Formula & Symmetry & System & Method & Remark & Result \\
\hline
mono-H-terminated Si(100)-(2×1) (one H bonded to each dimer atom) & - & etch step (*Ge)(*Si)(*SiH)SiH + HCl(g) → (*Ge)(*Si)SiHCl + *SiH2 (HCl breaking the Si-Si dimer bond; Ge in place of one of the site's Si neighbours), 1.18 nm² cell & RPBE//r2SCAN+rVV10 & not checked against measurements & adsorption energy before reaction (negative if bound) 0.09 eV; reaction energy (from the separated reactants to the product) -0.44 eV \\
a-InZnO (In:Zn = 2:1) & - & Zn atom (bonded to 4 O; 3.75 Å from the defect) at an O vacancy holding one H (charge +1; as H on metal; the missing O was bonded to 3 In and 1 Zn; nearest metals Zn at 2.2 Å, In at 2.2 Å, In at 2.3 Å, In at 2.3 Å and Zn at 3.4 Å) & r2SCAN & such values missed their lab check; a learned potential made the glass & quadrupole coupling C_Q of ⁶⁷Zn 15.6 MHz; field-gradient asymmetry η 0.55 \\
amorphous In-Ga-Zn oxide (In:Ga:Zn = 1:4:1) & - & O atom (bonded to 3 Ga; 3.18 Å from the defect) at interstitial H (charge +1; as a hydroxyl; nearest metals Ga at 2.5 Å, Ga at 2.5 Å, Ga at 2.7 Å, Ga at 2.7 Å and Ga at 2.8 Å) & LAK on r2SCAN geometries & such values missed their lab check; a learned potential made the glass & quadrupole coupling C_Q of ¹⁷O 5.40 MHz \\
SiO$_2$ on Si(110) & - & Si dangling bond (backed by three Si, a centre of the Pb family) near the interface, 0.7 Å into the Si from interface 2, total charge 0, reaction: Si• + HF → Si-F + H & RPBE & one path at one site in one model; the released atom ends up bonded, not free; an end point may not be fully relaxed; the path dips below its start; not checked against measurements & energy of the initial state relative to the neutral dangling bond alone and HF in the gas 0.88 eV \\
rocksalt titanium nitride & - & B substituting for N (BN) & PBEsol & not checked against measurements & isotropic principal value of the elastic dipole (positive if it expands the crystal) 5.7 eV \\
wurtzite gallium nitride & - & complex formed by a vacant Ga site and a vacant N site (VGa–VN), charge +1, spin 1/2, about C1 symmetry, nucleus: N with 4 Ga at 1.94 to 1.96 Å, 2.98 Å from the atom with the most spin & PBEsol on HSE06 geometries & - & isotropic ¹⁴N hyperfine coupling a 3.17 MHz; axial ¹⁴N hyperfine coupling b (A∥ = a + 2b) 2.07 MHz; quadrupole coupling eQVzz/h of ¹⁴N 0.07 MHz; net spin on the atom (in its Voronoi cell) 0.039 electrons \\
gaseous OsO2 & - & name: osmium dioxide & ωB97M-V//ωB97X-D3(BJ) & spin-contaminated & change in the cation's energy on relaxing from the neutral's geometry -0.29 eV \\
complexation equilibrium [AlCl(H2O)5]²⁺ + Cl⁻ ⇌ [AlCl2(H2O)4]⁺ + H2O in water & - & - & DLPNO-CCSD(T)/CBS//B3LYP-D4 plus ωB97M-V/SMD solvation with no outer waters & the same calculation in ωB97M-V/SMD missed its lab check; the method's mean absolute error on like measurements is 9.5 log units; a structure keeps a stray imaginary mode & log10 of the binding constant at 25 °C 7.1 \\
α-Al2O3 & R-3c & C on Al's site next to interstitial O, in its lowest form at each charge & HSE06 & not checked against measurements & relaxation volume (charge -3, Fermi level at the valence band top) 23.1 Å³; relaxation volume (charge -3, Fermi level at the conduction band bottom) -1.6 Å³; slope of the formation energy with tensile biaxial strain in the (001) plane (charge -3, Fermi level at the valence band top) -766 meV/%; slope of the formation energy with tensile strain under uniaxial stress along [100] (charge -3, Fermi level at the valence band top, minimum over orientations) -320 meV/%; slope of the formation energy with tensile strain under uniaxial stress along [100] (charge -3, Fermi level at the valence band top, maximum over orientations) -194 meV/% \\
N vacancy near the Si$_3$N$_4$/polar-GaN interfaces & - & 3.3 Å into the GaN from interface 2, the N face, (000-1), of GaN against Si3N4, total charge +2, reaction: H in the N vacancy → the vacancy + H on a nearby anion & r2SCAN & one path at one site in one model; a higher saddle may be missing; more than one step, with one saddle converged; only H's modes are counted; not checked against measurements & zero-point correction to the forward barrier (with hydrogen) 0.133 eV; zero-point correction to the forward barrier (with deuterium) 0.094 eV; zero-point correction to the reverse barrier (with hydrogen) -0.033 eV; zero-point correction to the reverse barrier (with deuterium) -0.023 eV; zero-point correction to the reaction energy (with hydrogen) 0.166 eV; zero-point correction to the reaction energy (with deuterium) 0.117 eV \\
neutral Cl atom interacting with a neutral Cr atom in vacuum & - & lowest electronic state found, spin-unrestricted & scalar-relativistic r2SCAN & - & expectation value of S² (0.2 Å apart) 0.78; expectation value of S² (0.25 Å apart) 0.78; expectation value of S² (0.3 Å apart) 0.77; expectation value of S² (0.35 Å apart) 0.76; expectation value of S² (0.4 Å apart) 3.75; expectation value of S² (0.45 Å apart) 0.75 \\
non-crystalline SiO$_2$ bearing 4.1 fluorine atoms per nm² & - & etch step (*O)2SiF2 + HF(g) + H2O(g) → (*O)SiF3 + *OH + H2O(g) (HF breaking the Si-O back bond, with H2O as the proton's relay), at the Si that starts bonded to F at 1.56, F at 1.58, O at 1.60 and O at 1.61 Å, whose 1.61 Å bond breaks, 1.45 nm² cell & transition-state theory on HSE06-D3(BJ)//r2SCAN+rVV10 with a ωB97M-V cluster correction & r2SCAN+rVV10 missed its lab check on barriers; one patch of a glass that a learned potential made; one site of one small amorphous model; the products lie above the transition state; the surface is metastable, as it has a lower form & log10 of the rate constant of crossing the barrier in s⁻¹ (from the adsorbed state, 25 °C) 4.9; log10 of the rate constant of crossing the barrier in s⁻¹ (from the adsorbed state, 250 °C) 7.3; log10 of the rate constant of crossing the barrier in s⁻¹ (from the adsorbed state, 600 °C) 8.5 \\
a free-standing (011) film of 7 cation layers cut from non-polar orthorhombic (Pbcn) Hf0.5Zr0.5O2 & - & indexed on a 4.9 × 5.7 × 5.2 Å cell, Hf and Zr in alternate planes, bare & r2SCAN+rVV10 & not checked against measurements & effective coordination number in cation layer 7 (counted from the face with the higher vacuum level) 4.5 \\
aqueous oxidation of the Si-Si bond of SiF-Si under the dimer of a nine-atom cage cut from Si(100) and capped with H (a cluster model of silicon) by H2O2 & - & 3 further explicit waters, etchant at 1 mol/L, multistep oxidation & r2SCAN-D4/SMD//B3LYP-D4 & this method missed its lab check & Gibbs energy of the reactant complex relative to the separated reactants (25 °C) 27.6 kJ/mol; Gibbs energy of the first transition state relative to the separated reactants (Si-O forms and H transfer, 25 °C) 57.0 kJ/mol; Gibbs energy of the intermediate relative to the separated reactants (adduct, 25 °C) 47.1 kJ/mol; Gibbs energy of the second transition state relative to the separated reactants (Si-O forms, Si-Si breaks, O-O breaks and 2 H transfers, 25 °C) 33.5 kJ/mol; Gibbs energy of the product complex relative to the separated reactants (25 °C) -481.7 kJ/mol \\
the reaction BH2* → BH* + H* on Co(0001) & - & - & r2SCAN+rVV10//rev-vdW-DF2 & not checked against measurements & reaction energy (each species adsorbed separately) -0.01 eV \\
the gas-phase dissociative electron attachment e⁻ + MoHF5 → MoF5⁻ + H & - & - & r2SCAN-D4//ωB97X-D3(BJ) & not checked against measurements & thermochemical threshold energy at 0 K -1.49 eV \\
MgCp2 adsorbed on hydroxylated monoclinic HfO2(-111), with 2.3 terminal OH and 2.3 bridging OH per nm² & - & coverage 0.76 per nm², intact & rev-vdW-DF2//r2SCAN+rVV10 & not checked against measurements; partly dissociated, with a bond stretched by over 18% & adsorption energy (negative if bound) -1.40 eV \\
Ti at the Ir(111)/β-Si$_3$N$_4$(0001) coincidence interface & - & one solute atom per 1.60 nm², matched at 25:3 surface cells, rotated by 30°, Si3N4 strained by 3.2% and 3.2% & RPBE & not checked against measurements; an idealized interface, with no sites tried inside the Si3N4 & segregation energy from a substitutional site in bulk Ir (negative if bound) (most stable site) -0.65 eV \\
the third transition state in the aqueous cleavage of the Si-N bond of Si(OH)2F-NHSiH3 (a cluster model of silicon nitride) by water (helped by H3PO4) & - & 3 further explicit waters, etchant at 1 mol/L, associative path; at this point: H transfer & ωB97M-V/SMD//B3LYP-D4 & - & Si-N Wiberg bond order (bond to the leaving group) 0.52; intrinsic atomic orbital charge on the central Si 1.90 e; intrinsic atomic orbital charge on the leaving N -0.97 e \\
P21/c ZrO$_2$ with 3.12% of the cations replaced by Sr, charge-balanced by O vacancies at 1.56% site concentration & - & clamped to the polar phase's (111) plane at +1% biaxial strain, in its own lowest orientation, one quasi-random Zr31SrO63 cell & r2SCAN+rVV10 & not checked against measurements & shortest edge of the pseudocubic cell 4.965 Å; middle edge of the pseudocubic cell 5.123 Å; longest edge of the pseudocubic cell 5.327 Å \\
HCHO on EtCp-precovered Ru(0001) (1.9 EtCp/nm²) & - & 1.59 nm² cell & r2SCAN+rVV10//rev-vdW-DF2 & the same calculation in rev-vdW-DF2 missed its lab check on clean surfaces & adsorption energy (negative if bound) -1.48 eV \\
reaction Sb(SH)$_2$(g) + e⁻ → Sb(SH)⁺(g) + SH(g) + 2e⁻ & - & - & ωB97M-V//ωB97X-D3(BJ) & not checked against measurements & thermochemical threshold energy at 0 K 10.30 eV \\
reaction Al(CH3CH(CH2)CH3)3Cl* + ScCp2* → Sc(CH3CH(CH2)CH3)Cp2* + Al(CH3CH(CH2)CH3)2Cl* on Al/Sc-terminated Al3Sc(111) & - & - & RPBE//rev-vdW-DF2 & this method puts whole depositions too far uphill; a pose with a barely broken bond is lower & reaction energy (each species adsorbed separately) 0.05 eV \\
amorphous InGaZnO4 of low density (5.53 g/cm³) & - & Zn atom (bonded to 4 O; 3.43 Å from the defect) at an O vacancy holding two H (charge 0; as two H on metals; the missing O was bonded to 1 In, 1 Ga and 1 Zn; nearest metals Zn at 2.6 Å, In at 2.6 Å, Ga at 2.7 Å, Zn at 2.9 Å and Zn at 3.2 Å) & r2SCAN & such values missed their lab check; a learned potential made the glass & quadrupole coupling C_Q of ⁶⁷Zn -5.5 MHz; field-gradient asymmetry η 0.79 \\
elementary step *SiH$_3$Cl → *SiH$_3$ + *Cl on the Ni/Si-terminated (010) facet of NiSi in the cell setting with b < a < c & - & - & harmonic transition-state theory on rev-vdW-DF2 & this method missed its lab check on barriers; a pose with a barely broken bond is lower & log10 of the backward rate constant in s⁻¹ (300 °C, per site at unit coverages) 5.8 \\
the reaction Mo(C2H4)Br3* → MoBr3* + C2H4* on Mo(110) & - & - & r2SCAN+rVV10//rev-vdW-DF2 & the same calculation in rev-vdW-DF2 missed its lab check; a lower path, on which other bonds change too, may exist; a reactant or product has no intact minimum; further bonds break past the saddle & activation barrier from the adsorbed reactant 0.87 eV \\
gas-phase dissociation Zn(nBu)⁺ → Zn⁺ + nBu & - & - & ωB97M-V//ωB97X-D3(BJ) & not checked against measurements & dissociation energy at 0 K 3.12 eV \\
breakdown of CH$_3$CH(CH)NC(CH$_3$)NCH(CH$_3$)CH$_3$ already adsorbed on Al/Co-terminated CoAl(110) into CH$_3$CH(CH$_3$)NC(CH$_3$)N* and CH$_3$CHCH* & - & - & optB88-vdW//rev-vdW-DF2 & the same calculation in rev-vdW-DF2 missed its lab check; the program warned about an electronic state & activation barrier from the adsorbed reactant 0.83 eV \\
2H-tungsten disulfide & P6$_3$/mmc & complex formed by a vacant S site and a H interstitial ($\mathrm{Va_{S}}$–$\mathrm{H_{i}}$), 2H polytype, at the measured lattice, charge +1, C3v symmetry, local vibrational mode: the 2nd highest of 2, 2-fold degenerate & PBEsol & - & harmonic wavenumber 827 cm-1 \\
amorphous Ga-Zn oxide (Ga:Zn = 5:1) & - & O atom (bonded to 2 Ga and 1 Zn; 2.46 Å from the defect) at interstitial H (charge -1; as H on metal; nearest metals Ga at 1.7 Å, Ga at 2.0 Å, Ga at 2.5 Å, Zn at 2.9 Å and Ga at 3.1 Å) & HSE06 on r2SCAN geometries & such values missed their lab check; a learned potential made the glass; usually not the lowest form at this charge & quadrupole coupling C_Q of ¹⁷O 6.00 MHz \\
single Hf atom on unsupported 1H-phase WS$_2$ monolayer with a pore left by removing one W and its full shell of six S & - & - & rev-vdW-DF2 on r2SCAN+rVV10 geometries & the same calculation in r2SCAN+rVV10 missed its lab check; the empty opening is metastable & binding energy (at its deepest site, against the free atom, positive if bound) 9.27 eV; energy relative to the free atom (at the transition state for passing through) -9.08 eV; energy relative to an adatom on the pristine sheet (at its deepest site) -7.25 eV; energy relative to an adatom on the pristine sheet (at the transition state for passing through) -7.06 eV \\
neutral Mn atom interacting with a neutral Cd atom in vacuum & - & lowest electronic state found, relative to the separate atoms & scalar-relativistic MP2 & not checked against measurements; less sure, as one determinant describes the pair poorly & interaction energy (1.2 Å apart) 63.59 eV \\